DFT results

| Crystal | Case | Theory | Remark | Result |
|---|---|---|---|---|
| aqueous cleavage of the Si-O bond of SiF3-OPO(OH)2 (a cluster model of phosphosilicate glass) by F⁻ | 3 additional explicit water molecules, 1 M etchant, associative mechanism | ωB97M-V/C-PCM//B3LYP-D4 | this method missed its lab check; the change with temperature is unreliable | log10 of the Eyring rate per bond in s⁻¹ (80 °C, 1 mol/L of etchant) 7.2 |
| aqueous cleavage of the Si-O bond of Si(OH)2-O in the ring Si(OH)2O(Si(OH)2O)2 (a cluster model of strained SiO2) by water | neat H₂O, associative path, 3 added explicit H₂O | PBE0-D3(BJ)/SMD//B3LYP-D4 | this method missed its lab check; the change with temperature is unreliable | log10 of the Eyring rate per bond in s⁻¹ (80 °C, in pure water) -0.3; log10 of the Eyring rate per bond in s⁻¹ (160 °C, in pure water) 0.2 |
| aqueous-phase F⁻ attack that cleaves the Si–N bond of the SiN_x model cluster Si(OH)₃-NH₂ | 3 additional explicit water molecules, 1 M etchant, associative mechanism | ωB97M-V/C-PCM//B3LYP-D4 | this method missed its lab check; the change with temperature is unreliable; ωB97M-V's Si-N barriers are far below those from measured etch rates | log10 of the Eyring rate per bond in s⁻¹ (80 °C, 1 mol/L of etchant) 5.0 |
| reaction of HF with YCl₂(H₂O)–OY(OH)₂(H₂O) (model compound for Y₂O₃) that cleaves the Y–O linkage in aqueous solution | 1 M etchant, 3 more waters treated explicitly, bond from the metal to the incoming group forms first | ωB97M-V/C-PCM//B3LYP-D4 | this method missed its lab check; the change with temperature is unreliable; the metal has fewer neighbors than in many solids, so may react far more easily than its film; the metal may hold too few waters; ωB97M-V's barriers on metals are below measured ones; forms with a further bridge, which can be much lower, were left out | log10 of the Eyring rate per bond in s⁻¹ (80 °C, 1 mol/L of etchant) 0.9 |
| wet-etch reaction in which OH⁻(aq) breaks the Si-Si bond of silicon native oxide modeled as a SiH(OSiH₃)₂-SiH₃ cluster | 3 additional explicit water molecules, 1 M etchant, associative mechanism | ωB97M-V/C-PCM//B3LYP-D4 | this method missed its lab check; the change with temperature is unreliable; rough, as its top isn't a saddle | log10 of the Eyring rate per bond in s⁻¹ (80 °C, 1 mol/L of etchant) 4.4 |
| aqueous cleavage of the Si-O bond of Si(CH3)3-OSi(OH)3 (a cluster model of a silylated oxide or low-k film) by F⁻ with NH4⁺ | 3 extra explicit H2O, [preassociated etchant] = 1 M, associative mechanism | ωB97M-V/C-PCM//B3LYP-D4 | this method missed its lab check; the change with temperature is unreliable | log10 of the Eyring rate per bond in s⁻¹ (80 °C, 1 mol/L of preassociated etchant) -2.1 |
| aqueous hydrolysis of the silicon model compound Si(OH)₃-SiH₃ at the Si-Si bond | neat H₂O, associative path, 6 added explicit H₂O | r2SCAN-D4/SMD//B3LYP-D4 | this method missed its lab check; the change with temperature is unreliable | log10 of the Eyring rate per bond in s⁻¹ (80 °C, in pure water) -0.8; log10 of the Eyring rate per bond in s⁻¹ (160 °C, in pure water) 0.0 |
| reaction GeF₃-GeH₃ + H2O (Ge-Ge cleavage, aqueous, Ge cluster model) | neat H₂O, associative path, 3 added explicit H₂O | LC-ωPBE-D3(BJ)/SMD//B3LYP-D4 | this method missed its lab check; the change with temperature is unreliable; ωB97M-V's barriers for Ge and SiGe are far above those from measured etch rates | log10 of the Eyring rate per bond in s⁻¹ (80 °C, in pure water) -18.0; log10 of the Eyring rate per bond in s⁻¹ (160 °C, in pure water) -14.0 |
| aqueous-phase reaction SiH(GeH₃)(SiH₃)-SiH₃ + HF₂⁻ (Si–Si cleavage, SiGe cluster model) | 3 additional explicit water molecules, 1 M etchant, associative mechanism | ωB97M-V/C-PCM//B3LYP-D4 | this method missed its lab check; the change with temperature is unreliable | log10 of the Eyring rate per bond in s⁻¹ (80 °C, 1 mol/L of etchant) -7.2 |
| the aqueous cleavage of the Ga-O bond of Ga(OH)2(H2O)-OSi(OH)3 (a cluster model of a silicate of Ga) by water | 3 further explicit waters, in pure water, hydrolysis | PBE0-D3(BJ)/SMD//B3LYP-D4 | this method missed its lab check; the change with temperature is unreliable; rough, as its top isn't a saddle; the metal has fewer neighbors than in many solids, so may react far more easily than its film; the metal may hold too few waters; ωB97M-V's barriers on metals are below measured ones; forms with a further bridge, which can be much lower, were left out | log10 of the Eyring rate per bond in s⁻¹ (80 °C, in pure water) 8.0; log10 of the Eyring rate per bond in s⁻¹ (160 °C, in pure water) 8.8 |
| aqueous cleavage of the Si-Si bond of Si(SiH3)(CH3)(OH)-SiH3 (a cluster model of silicon with carbon) by water | direct reaction in pure water with 3 more waters included explicitly, no intermediate adduct | ωB97M-V/C-PCM//B3LYP-D4 | this method missed its lab check; the change with temperature is unreliable | log10 of the Eyring rate per bond in s⁻¹ (80 °C, in pure water) -5.7; log10 of the Eyring rate per bond in s⁻¹ (160 °C, in pure water) -3.8 |
| aqueous reaction of the HF₂⁻ ion with Hf(OH)₃-NH₂ (a model cluster for the oxidised surface of hafnium nitride) that breaks the Hf–N bond | 1 M etchant, 3 more waters treated explicitly, bond from the metal to the incoming group forms first | PBE0-D3(BJ)/SMD//B3LYP-D4 | this method missed its lab check; the change with temperature is unreliable; the metal has fewer neighbors than in many solids, so may react far more easily than its film; the metal may hold too few waters; ωB97M-V's barriers on metals are below measured ones | log10 of the Eyring rate per bond in s⁻¹ (80 °C, 1 mol/L of etchant) 5.3 |